Calculated properties

Crystal, Space group, Case, Theory, Result
Na4AgCl5, R-3m, -, DFT-PBEsol, lowest ω_opt(Γ) (< 0 if imaginary) 46.12 cm-1; mean clamped-ion dielectric constant 2.946; n∞ (orientational average) 1.716; birefringence n∥ − n⊥ relative to the optic axis -0.050
GeSn4S5, R-3m, -, DFT-r2SCAN, lowest ω_opt(Γ) (< 0 if imaginary) -105.9 cm-1
Au2Nb3, I4/mmm, at 3 gigapascals, DFT-PBEsol, lowest ω_opt(Γ) (< 0 if imaginary) 84.23 cm-1
Li5PS, P4/mmm, +0.8% uniaxial strain along [001], DFT-r2SCAN, lowest ω_opt(Γ) (< 0 if imaginary) 163.5 cm-1; mean clamped-ion dielectric constant 5.188; n∞ (orientational average) 2.278; birefringence n∥ − n⊥ relative to the optic axis -0.014
K2RbSc3Te6, Cm, -, DFT-PBEsol, lowest ω_opt(Γ) (< 0 if imaginary) 63.58 cm-1
Yb2O2Se, P-3m1, -, GAM, lowest ω_opt(Γ) (< 0 if imaginary) 91.69 cm-1
Mg2Cd3S5, Imm2, (100)-plane biaxial strain: +1%, DFT-r2SCAN, lowest ω_opt(Γ) (< 0 if imaginary) 43.45 cm-1; mean clamped-ion dielectric constant 4.695; n∞ (orientational average) 2.167
Ca2AgAs, Fm-3m, -, MACE-MPA-0 (machine-learned potential), lowest ω_opt(Γ) (< 0 if imaginary) 86.06 cm-1
ZrMo2O8, C2/m, +1.12% shear strain between [100] and [010], PET-OMat-S+D3(BJ) (machine-learned potential), lowest ω_opt(Γ) (< 0 if imaginary) 71.91 cm-1
NaAg4Br5, I4/mmm, (001)-plane biaxial strain: +1.6%, DFT-r2SCAN, lowest ω_opt(Γ) (< 0 if imaginary) 20.91 cm-1
HfSn4S6Se4, P3m1, -1.5% biaxial strain in the (0001) plane, rVV10, lowest ω_opt(Γ) (< 0 if imaginary) 13.14 cm-1
ZrSnPtS6, P3m1, under +0.75% shear between [1-100] and [0001], rVV10, lowest ω_opt(Γ) (< 0 if imaginary) 25.06 cm-1
TiWC, I41md, -, DFT-PBEsol, "lowest ω_opt(Γ) (< 0 if imaginary) 141.4 cm-1; phonon-limited in-plane resistivity ρab at 300 K 33.52 μΩ cm; ρc (phonon-limited, 300 K) 34.02 μΩ cm; λe-ph 0.349; electron mean free path at 300 K 5.973 nm"
MoTiSiGe3, C2, "-2.25% biaxial strain in (010), no Poisson relaxation", DFT-r2SCAN, lowest ω_opt(Γ) (< 0 if imaginary) 134.8 cm-1
Mn2CdSi, P4/mmm, -, PET-OMat-S (machine-learned potential), lowest ω_opt(Γ) (< 0 if imaginary) 94.49 cm-1
CeIrSi3, I4mm, -, DFT-PBEsol, lowest ω_opt(Γ) (< 0 if imaginary) 106.0 cm-1